Calculated properties

formula, space group, method, Drude plasma frequency [eV], rms band velocity at the Fermi level [×10⁵ m/s], ρ_0λ product [×10⁻¹⁶ Ω m²], smallest principal plasma frequency [eV], plasma frequency along the direction where it is highest [eV], best-axis ρλ [×10⁻¹⁶ Ω m²]
Ti8PdAu3, P4/mmm, DFT (r2SCAN), 3.51, 3.79, 17.1, 2.78, 3.81, 14.3
orthorhombic Y₃RhPt₂Zn₂Sn, "Amm2, No. 38", DFT (r2SCAN), 3.42, 3.80, 17.3, 2.57, 4.58, 10.1
orthorhombic Cs₂CoBr₄Cl₂, "Immm, No. 71", r2SCAN+U+rVV10, 1.67, 3.30, 63.8, 0.44, 2.05, 43.0
orthorhombic intermetallic YMg₅Pd₂, "Immm, No. 71", DFT (r2SCAN), 5.30, 6.92, 12.8, 4.98, 5.58, 11.1
monoclinic Y₄AuPSe₂, "P2/m, No. 10", DFT (r2SCAN), 2.68, 3.70, 26.5, 2.36, 2.89, 23.6
Zr2TiIr9, P4/mmm, DFT (r2SCAN), 5.52, 5.15, 9.13, 5.06, 5.74, 8.48
CoIrPt14, Amm2, DFT (r2SCAN), 4.47, 2.85, 8.03, 3.12, 5.12, 6.46
monoclinic tungsten manganese boride WMnB, "C2/m, No. 12", DFT (r2SCAN), 2.10, 2.52, 30.4, 1.99, 2.16, 29.3
hexagonal intermetallic SrAg₂Au₃, "P6/mmm, No. 191", DFT (r2SCAN), 5.92, 9.35, 13.8, 5.33, 6.95, 10.7
Tl2UPuS4, P2/m, r2SCAN+rVV10, 1.02, 1.73, 109, 0.03, 1.69, 45.9
rhombohedral intermetallic MgHf₂Rh₄Zn, "R-3m, No. 166", DFT (r2SCAN), 2.82, 5.21, 34.9, 2.81, 2.83, 34.7
orthorhombic dysprosium zinc germanide Dy₄Zn₅Ge₆, "Cmc2₁, No. 36", DFT (r2SCAN), 1.34, 4.21, 124, 1.01, 1.54, 98.3
tetragonal Ca₄BiSbN, "I4mm, No. 107", r2SCAN+rVV10, 2.47, 3.91, 33.3, 2.07, 2.64, 29.1
monoclinic intermetallic Pd₂AgGa₆, "C2/m, No. 12", DFT (r2SCAN), 5.79, 8.37, 13.1, 5.57, 6.00, 11.7
trigonal ScHf₃C₂Se₂, "P3m1, No. 156", DFT (r2SCAN), 3.16, 4.34, 22.1, 1.94, 3.62, 17.4
Mg4RhPt, C2/m, DFT (r2SCAN), 4.85, 7.57, 17.5, 4.04, 5.67, 14.4